DFT results

[r2SCAN] amorphous InGaZnO4 (cooled at 270 K/ps), O atom (bonded to 2 In, 1 Ga and 1 Zn; 3.35 Å from the defect) at an O vacancy holding one H (charge +1; as H on metal; the missing O was bonded to 2 In, 1 Ga and 1 Zn; nearest metals Ga at 1.8 Å, In at 2.2 Å, In at 2.3 Å, Zn at 2.4 Å and In at 3.6 Å) (remark: such values missed their lab check; a learned potential made the glass): ¹⁷O QCC (C_Q) = 0.82 MHz, asymmetry ηQ of the quadrupole coupling tensor = 0.58
[HSE06] Si-I, C–As defect pair (C_i–As_Si), charge 0, spin 1/2, about Cs symmetry, nucleus: C with 2 Si at 1.85 to 1.86 Å and 1 As at 1.90 Å, part of the defect and with the most spin (remark: sensitive to the k-mesh): ¹³C Fermi contact term a = 74.0 MHz, axial component b of the carbon-13 hyperfine tensor (A∥ = a + 2b) = 55.0 MHz, net spin within the atom's Voronoi cell = 0.628 electrons, Ns↑ − Ns↓ in the atom's PAW sphere = 0.021 electrons, p contribution to the site's PAW-sphere spin magnetisation = 0.313 electrons
[r²SCAN+rVV10] hydroxylated m-HfO2(-111) with 2.3 terminal and 2.3 bridging OH groups per nm², reaction O-H* + O-Hf(MeCp)2(OMe)* → (O)2Hf(MeCp)2* + MeOH (later ligand exchange; following O-H* + Hf(MeCp)2Me(OMe) → O-Hf(MeCp)2(OMe)* + CH4; the grafted Hf is bonded to one O of the surface), 1.31 nm² slab cell (remark: other bonds change too): R(H-O) in the transition-state geometry, new bond = 1.03 Å, R(Hf-O) in the transition-state geometry, new bond = 2.07 Å, TS bond length of the O–H bond that is cleaved = 1.49 Å, TS bond length of the shorter of the two Hf–O bonds that are cleaved = 2.42 Å, R(Hf-O) in the transition-state geometry, longer of the two bonds broken = 3.08 Å, minimum possible magnitude of the imaginary frequency at the saddle point = 33 cm^-1
[harmonic transition-state theory on RPBE//rev-vdW-DF2] HI* dissociation to H* and I* on the Ru(0001) surface (remark: the path may rise further; only an estimate, as no saddle converged): log10 of the forward rate coefficient in s⁻¹ at 200 °C = 12.3, log10 of the forward rate coefficient in s⁻¹ at 300 °C = 12.3, log10 of the forward rate coefficient in s⁻¹ at 400 °C = 12.3, log10 kb (s⁻¹ per site, unit coverages) at 300 °C = -6.1, log10 of the reaction probability per gas-surface collision at 300 °C = -1.1
[r²SCAN+rVV10] methylated amorphous SiO2 with 2.8 Si-CH3/nm² and 1.4 OH/nm² (model of SiOCH), reaction O-H* + SiH2I2 → O-SiHI2* + H2, lateral cell area: 1.45 nm² (remark: this method missed its lab check on barriers; one patch of a glass that a learned potential made; the slab may have a lower form): energy barrier with respect to the adsorbed state = 1.47 eV, transition-state energy referenced to the reactants at infinite separation = 0.90 eV
[ωB97M-V/SMD//B3LYP-D4] aqueous cleavage of the Si-O bond of Si(OH)3-OAl(OH)3⁻ (a cluster model of a silicate of Al) by H3PO4, 3 additional explicit water molecules, 1 M etchant, associative mechanism (remark: this method missed its lab check; the metal has fewer neighbors than in many solids, so may react far more easily than its film; the metal may hold too few waters; forms with a further bridge, which can be much lower, were left out): maximum Gibbs energy rise from the reactants or any minimum to a later transition state at 25 °C = 71.6 kJ mol⁻¹, base-10 logarithm of the per-bond Eyring rate in s⁻¹ at 25 °C and an etchant concentration of 1 mol L⁻¹ = 0.2
[DLPNO-CCSD(T)/CBS//B3LYP-D4 plus ωB97M-V/SMD solvation] breaking of the silicon-silicon bond in SiH2(OH)-SiF3 (a molecular model of silicon) by the OH⁻ ion in water, explicit solvation by 3 further H2O, 1 mol dm⁻³ etchant, direct mechanism involving no adduct, as an alternative to the lowest route found (remark: this method missed its lab check): maximum Gibbs energy rise from the reactants or any minimum to a later transition state at 25 °C = 66.4 kJ mol⁻¹
[CCSD(T)//ωB97X-D3(BJ)] dissociative electron attachment to gas-phase Sc(SiH3)Cl2 forming SiH3⁻ and ScCl2 (remark: not checked against measurements): Eth (thermochemical, 0 K) = 1.31 eV
[RPBE] O diffusion along the Σ3 (112)[1-10] symmetric tilt grain boundary in bcc Mo (remark: the same calculation in r2SCAN missed its lab check): energy difference between substitutional O and the most stable state of O there = 1.28 eV, interstitial O energy relative to the most stable O site there = 0.00 eV
[r2SCAN] TaC (Fm-3m), Ta migration by the vacancy mechanism, self-diffusion (remark: not checked against measurements; activation energies built on it missed their lab check): Em (3D) = 5.42 eV
[r²SCAN+rVV10 with HSE06 band edges] wurtzite CdS, Ru interstitial (Ru_i), each chemical potential set to the energy per atom of the pure element (remark: a lower state may be missing; not checked against measurements): midgap formation energy = 3.04 eV, lowest-formation-energy charge state at midgap = 2 e